First-principles data

Task: estimate the transition-state theory on HSE06-D3(BJ)//r2SCAN+rVV10 result for tricarbonyl(trimethylenemethane)ruthenium adsorbed on a full inhibitor layer of CF3COOH (bound by CF3COOH + OH* → C2O2F3* + H2O; 3.4 per nm²) on amorphous SiO2 with 4.1 OH per nm² (1.45 nm² cell, gas at 10 Pa) (remark: not checked against measurements; one patch of a glass that a learned potential made; the slab has a lower form; with estimated vibrations).
Answer: log₁₀ of the equilibrium fractional surface coverage of the undissociated molecule at 250 °C, reactions excluded -9.5

Q: What does transition-state theory on optB88-vdW//r2SCAN+rVV10 give for HfCl4 adsorbed on a full inhibitor layer of C6H6 (bound by C6H6 → C6H5* + ½ H2; 2.7 per nm²) on bare W(110) (1.48 nm² cell, gas at 10 Pa) (remark: not checked against measurements; with estimated vibrations)?
A: The log₁₀ of the equilibrium fractional surface coverage of the undissociated molecule at 250 °C, reactions excluded is -8.1.

Q: What does transition-state theory on rev-vdW-DF2//r2SCAN+rVV10 give for (cyclopentadienyl)tris(dimethylamido)hafnium adsorbed on a full inhibitor layer of methanethiol (bound by MeSH → CH3S* + ½ H2; 6.3 per nm²) on bare Ru(0001) (1.57 nm² cell, gas at 10 Pa) (remark: not checked against measurements; with estimated vibrations)?
A: The log₁₀ of the equilibrium fractional surface coverage of the undissociated molecule at 250 °C, reactions excluded is -10.8.

Q: What does transition-state theory on rev-vdW-DF2//r2SCAN+rVV10 give for H2 adsorbed on a full inhibitor layer of CF3COOH (bound by CF3COOH + NH2* → C2O2F3* + NH3; 3.4 per nm²) on amorphous Si$_{3}$N$_{4}$ with 4.3 NH$_{2}$ and 4.3 NH per 100 Å² of surface (supercell area 1.16 nm², p$_{gas}$ = 10 Pa) (remark: r2SCAN+rVV10 missed its lab check on layers' densities and losses; one patch of a glass that a learned potential made; the slab has a lower form)?
A: The log₁₀ of the equilibrium fractional surface coverage of the undissociated molecule at 250 °C, reactions excluded is -7.2.

Q: What does transition-state theory on optB88-vdW//r2SCAN+rVV10 give for tricarbonyl(cycloheptatriene)molybdenum adsorbed on a full inhibitor layer of butanal (bound by butanal → C4H7O* + ½ H2; 5.6 per nm²) on clean TiN (100) facet (supercell area 1.78 nm², p$_{gas}$ = 10 Pa) (remark: not checked against measurements; its electronic state is in doubt; with estimated vibrations)?
A: The log₁₀ of the equilibrium fractional surface coverage of the undissociated molecule at 250 °C, reactions excluded is -6.7.